DFT results

[DFT (r2SCAN)] Au2Ag3 [Immm]: density of electronic states g(E) within roughly 0.2 eV on either side of the Fermi level = 0.248 states/eV per atom
[DFT (r2SCAN)] (001)-oriented Pd3Ag2Sn surface [P2/m, no. 10], 13.9 Å thick film: density of electronic states g(E) within roughly 0.2 eV on either side of the Fermi level = 0.356 states/eV per atom
[DFT (PBEsol)] Y2GeAs, (010) film, about 11 Å thick (on the ordered crystal's own axes), with Lu for the outermost Y: density of electronic states g(E) within roughly 0.2 eV on either side of the Fermi level = 0.467 states/eV per atom
[DFT (r2SCAN)] (010)-oriented Hf4RhPd surface [Cmmm, no. 65], 10.5 Å thick film: density of electronic states g(E) within roughly 0.2 eV on either side of the Fermi level = 1.230 states/eV per atom
[DFT (PBEsol)] (100)-oriented Mg4Rh3Cu surface [I4/mmm, no. 139], 4.4 Å thick film: density of electronic states g(E) within roughly 0.2 eV on either side of the Fermi level = 0.916 states/eV per atom
[AM05] CaPtSn [P-62m, no. 189]: density of electronic states g(E) within roughly 0.2 eV on either side of the Fermi level = 0.432 states/eV per atom
[PBEsol+D3(BJ)] (100)-oriented AgZnGa surface [I4mm, no. 107], 12.1 Å thick film (remark: doubtful): density of electronic states g(E) within roughly 0.2 eV on either side of the Fermi level = 0.257 states/eV per atom
[r2SCAN+SOC] (10-10)-oriented Y3PtPd2In3 surface [P-62m, no. 189], 6.6 Å thick film (remark: doubtful): density of electronic states g(E) within roughly 0.2 eV on either side of the Fermi level = 0.757 states/eV per atom
[DFT (PBEsol)] Y2Mo2Ge2C, thin (100)-oriented layer, ~9 Å thick, indexed on the ordered crystal's axes, outermost Mo replaced by Nb: density of electronic states g(E) within roughly 0.2 eV on either side of the Fermi level = 0.662 states/eV per atom
[DFT (LDA)] MoPd5 [Cmmm], (010) surface, 11.6 Å film: density of electronic states g(E) within roughly 0.2 eV on either side of the Fermi level = 0.947 states/eV per atom
[WC] (10-10)-oriented Ba2SrAu6 surface [P6/mmm, no. 191], 21.4 Å thick film: density of electronic states g(E) within roughly 0.2 eV on either side of the Fermi level = 0.313 states/eV per atom
[hybrid DFT (HSE06)] (100)-oriented Ti4N3 surface [I4/mmm, no. 139], 6.3 Å thick film: density of electronic states g(E) within roughly 0.2 eV on either side of the Fermi level = 0.352 states/eV per atom
[HISS] ScPtGaAl [Cmc21, no. 36]: density of electronic states g(E) within roughly 0.2 eV on either side of the Fermi level = 0.264 states/eV per atom
[DFT (r2SCAN)] (11-20)-oriented PtPd2Te6 surface [R-3, no. 148], 10.5 Å thick film: density of electronic states g(E) within roughly 0.2 eV on either side of the Fermi level = 0.424 states/eV per atom
[r2SCAN+rVV10] (110)-oriented CaAuAgIn surface [F-43m, no. 216], 4.9 Å thick film: density of electronic states g(E) within roughly 0.2 eV on either side of the Fermi level = 0.515 states/eV per atom
[WC] TiRuRhAl [F-43m], (110) surface, 6.4 Å film: density of electronic states g(E) within roughly 0.2 eV on either side of the Fermi level = 0.659 states/eV per atom